When a thin film exposing the (111) face of Rh3Ga (≈13 Å thick, Ga → Al substitution at the outermost Ga sites) is calculated with rev-vdW-DF2, the N(E) within ~0.2 eV of EF is 1.248 states/eV per atom.
We ran HISS on the point defect V(Ni)^0 (next to 6 Mn, 4 Ni and 2 Pt) in Mn5PtNi6 (Pmmm) (cell size N_atoms = 24) and found that its net spin magnetic moment per cell is 48.95 Bohr magnetons and its maximum local spin moment is 4.154 Bohr magnetons.
We ran TM on RhCo8S8 (I4/mmm) and found that its N(E) within ~0.4 eV of EF is 0.464 states/eV per atom.
We ran DFT (PBEsol) on the point defect V(Te)^0 in a sheet of Ti2SiAsTe2 (24-atom host supercell, chemical potentials taken from the elemental phases) and found that its formation energy is 2.5 eV.